The (100) facet of orthorhombic Be4ZnSe5 [#36] was studied in r2SCAN+rVV10, where its surface energy equals 0.60 J/m2. Within r2SCAN+rVV10, the (100) facet of tetragonal InMg7K8OF23 [#99] (another termination) is found to have a surface energy of 0.70 J/m2.